DFT results

When YMg5 (P4/mmm) is calculated with DFT (r2SCAN), the Néel temperature TN is 73 K, the magnetic ordering temperature in the mean-field approximation is 157 K and the paramagnetic Curie temperature θp is 155 K.
We ran r2SCAN + SOC on LaCo2SnSb (P4/nmm, #129) and found that its anisotropy constant K is -0.13 MJ/m³ and its magnetic anisotropy ΔE is -0.080 meV per magnetic atom.